Calculated properties

a (010)-oriented Cs4RuO4 surface (C2/m, #12) (6.6 Å thick film) was studied in r2SCAN meta-GGA, where its specific surface energy equals 0.36 J/m². Within DFT (PBEsol), the point defect Ti_Hf in HfMn (Fd-3m, #227) (1 in every 12 substituted) (remark: doubtful: two programs disagree under PBEsol) is found to have a largest on-site spin moment of 0.614 μB.